Computed values

* polar orthorhombic (Pca21) Hf0.5Zr0.5O2 with Ga on 6.25% of the cation sites and P on 6.25% of the cation sites, stress-free, one quasi-random Hf14Zr14Ga2P2O64 cell, single domain, axis 1 the long one and 3 along the polarization as counted from fluorite: HSE06 (remark: not checked against measurements; functionals disagree widely) piezoelectric constant e33 -0.83 C/m²
* Al,V-codoped polar orthorhombic ZrO2 (Pca2₁) with 3.12% Al and 3.12% V on the cation sites, no applied stress, random alloy modelled by one Zr30AlVO64 SQS, single-domain, axis convention: 1 the longest axis, 3 parallel to P on the fluorite-referenced branch: HSE06 (remark: not checked against measurements) piezoelectric constant e33 -1.66 C/m², piezoelectric constant e31 -2.73 C/m², piezoelectric constant e32 -1.92 C/m², piezoelectric constant e15 -0.58 C/m², piezoelectric constant e24 0.84 C/m²
* wurtzite polymorph of Zn0.67Mg0.33O with S substituting for 8.33 of every 100 anions, zero stress, one Zn32Mg16O44S4 special quasirandom structure (SQS), single-domain: LDA (remark: not checked against measurements) piezoelectric constant e33 1.39 C/m², piezoelectric constant e31 -0.62 C/m², piezoelectric constant e15 -0.47 C/m², piezoelectric constant e31,f of a clamped film -1.35 C/m²
* La,V-codoped polar orthorhombic HfO2 (Pca2₁) with 3.12% La and 3.12% V on the cation sites, no applied stress, random alloy modelled by one Hf30LaVO64 SQS, single-domain, axis convention: 1 the longest axis, 3 parallel to P on the fluorite-referenced branch: LDA (remark: not checked against measurements) piezoelectric constant e33 -2.38 C/m², piezoelectric constant e31 -3.06 C/m², piezoelectric constant e32 -2.31 C/m², piezoelectric constant e15 -0.43 C/m², piezoelectric constant e24 0.57 C/m²
* La-doped polar orthorhombic HfO2 (Pca2₁) with La on 6.25% of cation sites and charge-compensating vacancies on 1.56% of O sites, biaxially strained (+3%) (111) film, one Hf30La2O63 special quasi-random supercell, monodomain state, direction 1 the long axis and direction 3 the polar axis, with P measured from fluorite: PBEsol (remark: not checked against measurements) piezoelectric constant e33 -2.48 C/m², piezoelectric constant e31 -4.55 C/m², piezoelectric constant e32 -3.02 C/m², piezoelectric constant e15 -0.67 C/m², piezoelectric constant e24 0.64 C/m²
* polar orthorhombic (Pca21) HfO2 with V on 12.5% of the cation sites and N on 6.25% of the anion sites, stress-free, one quasi-random Hf28V4O60N4 cell, single domain, axis 1 the long one and 3 along the polarization as counted from fluorite: r2SCAN (remark: not checked against measurements) piezoelectric constant e33 -2.00 C/m², piezoelectric constant e31 -3.01 C/m², piezoelectric constant e32 -1.31 C/m², piezoelectric constant e15 -0.56 C/m², piezoelectric constant e24 0.47 C/m²
* polar orthorhombic HfO2 whose cation sites are 3.12% Al and 3.12% Y, with 1.56% of the O sites vacant to compensate, no applied stress, random alloy modelled by one Hf30AlYO63 SQS, single-domain, axis convention: 1 the longest axis, 3 parallel to P on the fluorite-referenced branch: HSE06 (remark: not checked against measurements) piezoelectric constant e33 -1.36 C/m², piezoelectric constant e31 -2.04 C/m², piezoelectric constant e32 -1.37 C/m², piezoelectric constant e15 -0.33 C/m², piezoelectric constant e24 0.55 C/m²
* Y,P-codoped polar orthorhombic Hf0.5Zr0.5O2 (Pca2₁) with 3.12% Y and 3.12% P on the cation sites, no applied stress, random alloy modelled by one Hf15Zr15YPO64 SQS, single-domain, axis convention: 1 the longest axis, 3 parallel to P on the fluorite-referenced branch: PBEsol (remark: not checked against measurements) piezoelectric constant e33 -1.23 C/m², piezoelectric constant e31 -1.57 C/m², piezoelectric constant e32 -1.50 C/m², piezoelectric constant e15 -0.18 C/m², piezoelectric constant e24 0.71 C/m²
* Sn-doped wurtzite ZnO with Sn on 2.08% of cation sites and charge-compensating vacancies on 2.08% of cation sites, zero stress, one Zn46SnO48 special quasirandom structure (SQS), single-domain: r²SCAN+rVV10 (remark: not checked against measurements) piezoelectric constant e33 1.51 C/m², piezoelectric constant e31 -0.56 C/m², piezoelectric constant e15 -0.49 C/m², piezoelectric constant e31,f of a clamped film -1.42 C/m²
* Ca,Nb-codoped polar orthorhombic ZrO2 (Pca2₁) with 6.25% Ca and 12.5% Nb on the cation sites, no applied stress, random alloy modelled by one Zr26Nb4Ca2O64 SQS, single-domain, axis convention: 1 the longest axis, 3 parallel to P on the fluorite-referenced branch: HSE06 (remark: not checked against measurements) piezoelectric constant e33 -1.32 C/m², piezoelectric constant e31 -2.62 C/m², piezoelectric constant e32 -1.99 C/m², piezoelectric constant e15 -0.31 C/m², piezoelectric constant e24 0.90 C/m²
* polar orthorhombic (Pca21) ZrO2 with Sn on 6.25% of the cation sites, (111) film at +2% biaxial strain, one quasi-random Zr30Sn2O64 cell, single domain, axis 1 the long one and 3 along the polarization as counted from fluorite: LDA (remark: not checked against measurements) piezoelectric constant e33 -2.10 C/m², piezoelectric constant e31 -2.61 C/m², piezoelectric constant e32 -2.21 C/m², piezoelectric constant e15 -0.38 C/m², piezoelectric constant e24 0.70 C/m²
* Y,P-codoped polar orthorhombic HfO2 (Pca2₁) with 6.25% Y and 6.25% P on the cation sites, no applied stress, random alloy modelled by one Hf28Y2P2O64 SQS, single-domain, axis convention: 1 the longest axis, 3 parallel to P on the fluorite-referenced branch: r2SCAN (remark: not checked against measurements) piezoelectric constant e33 -1.52 C/m², piezoelectric constant e31 -1.38 C/m², piezoelectric constant e32 -1.60 C/m², piezoelectric constant e15 -0.05 C/m², piezoelectric constant e24 0.28 C/m²
* Ca,Ta-codoped polar orthorhombic HfO2 (Pca2₁) with 6.25% Ca and 12.5% Ta on the cation sites, no applied stress, random alloy modelled by one Hf26Ta4Ca2O64 SQS, single-domain, axis convention: 1 the longest axis, 3 parallel to P on the fluorite-referenced branch: PBEsol (remark: not checked against measurements) piezoelectric constant e33 -1.25 C/m², piezoelectric constant e31 -1.55 C/m², piezoelectric constant e32 -1.36 C/m², piezoelectric constant e15 -0.10 C/m², piezoelectric constant e24 1.05 C/m²
* polar orthorhombic ZrO2 whose cation sites are 3.12% La and 3.12% Sc, with 1.56% of the O sites vacant to compensate, no applied stress, random alloy modelled by one Zr30LaScO63 SQS, single-domain, axis convention: 1 the longest axis, 3 parallel to P on the fluorite-referenced branch: r²SCAN+rVV10 (remark: not checked against measurements) piezoelectric constant e33 -1.65 C/m², piezoelectric constant e31 -1.52 C/m², piezoelectric constant e32 -2.02 C/m², piezoelectric constant e15 -0.24 C/m², piezoelectric constant e24 0.65 C/m²
* Ca and Sn co-doped wurtzite GaN (4.17% and 4.17% of cation sites, respectively), zero stress, one Ga44Ca2Sn2N48 special quasirandom structure (SQS), single-domain: PBEsol (remark: not checked against measurements) piezoelectric constant e33 0.84 C/m², piezoelectric constant e31 -0.44 C/m², piezoelectric constant e15 -0.31 C/m², piezoelectric constant e31,f of a clamped film -0.68 C/m²
* Ba,Ta-codoped polar orthorhombic ZrO2 (Pca2₁) with 6.25% Ba and 12.5% Ta on the cation sites, no applied stress, random alloy modelled by one Zr26Ta4Ba2O64 SQS, single-domain, axis convention: 1 the longest axis, 3 parallel to P on the fluorite-referenced branch: HSE06 (remark: not checked against measurements) piezoelectric constant e33 -2.35 C/m², piezoelectric constant e31 -3.96 C/m², piezoelectric constant e32 -2.87 C/m², piezoelectric constant e15 -0.59 C/m², piezoelectric constant e24 0.31 C/m²
* N-doped Pca2₁ HfO2 with N substituting on 3.12% of the anion sublattice and compensating O vacancies on 1.56% of O sites, (001) layer strained -2% along both in-plane axes, Hf32O61N2 cell, single ferroelectric domain, long axis labeled 1, polarized along axis 3 relative to the fluorite structure: r2SCAN (remark: not checked against measurements) piezoelectric constant e33 -0.39 C/m², piezoelectric constant e31 -0.83 C/m², piezoelectric constant e32 -1.29 C/m², piezoelectric constant e15 -0.01 C/m², piezoelectric constant e24 0.74 C/m²